At the DFT-PBEsol level, polar orthorhombic (Pca21) HfO2 with Ce on 12.5% of the cation sites ((001) film at 0% biaxial strain, one quasi-random Hf28Ce4O64 cell) (remark: not checked against measurements) shows a unit-cell parameter a of 5.266 Å, a lattice constant b of 5.071 Å and a unit-cell parameter c of 5.103 Å.
According to DFT-r2SCAN, interstitial O at the coincidence interface of tetragonal MoSi2(110) with TiN(001) (one solute atom per 1.06 nm², matched at 6:12 surface cells, rotated by 1.7°, TiN strained by 2.7% and -3.8%) (remark: this method missed its lab check; an idealized interface, with no sites tried inside the TiN) has an effect of solute on work of separation, per solute atom, Rice-Wang (positive = cohesion-enhancing, negative = embrittling), TiN-side fracture surface carrying the solute of -0.86 eV and a change in Griffith work of interfacial separation due to the solute, per unit area, solute on the TiN free surface after cleavage of -0.13 J m-2.
At the r2SCAN with spin–orbit coupling level, the molybdenum boride Mo₃B₂ (P4/mbm, #127) (remark: not checked against measurements) shows a (ρ₀λ)_a, constant mean free path of 8.40 ×10⁻¹⁶ Ω m², a ρ₀λ product along c (constant mean free path approximation) of 10.6 ×10⁻¹⁶ Ω m² and a (ρ₀λ)_avg, average over transport directions, constant mean free path of 9.03 ×10⁻¹⁶ Ω m².
According to DFT-r2SCAN, an O atom (bonded to 2 In and 2 Ga; to 1 In and 2 Ga without the defect; 3.10 Å from the defect) at an O vacancy holding two H (charge +2; as one H on metal and a hydroxyl; the missing O was bonded to 1 In, 1 Ga and 2 Zn; nearest metals In at 1.8 Å, Zn at 2.0 Å, Zn at 2.2 Å, Ga at 2.4 Å and Zn at 3.6 Å) in amorphous In-Ga-Zn oxide (In:Ga:Zn = 2:1:1) (remark: not checked against measurements; a learned potential made the glass; without the cell's charged background, about 0.2 eV higher per unit of positive charge; with the core hole its sign may differ) has an initial-state O 1s core-level binding energy shift relative to the O average in the defect-free film of -0.05 eV and an initial-state ΔBE(O 1s) vs. the same atom without the defect of 0.04 eV.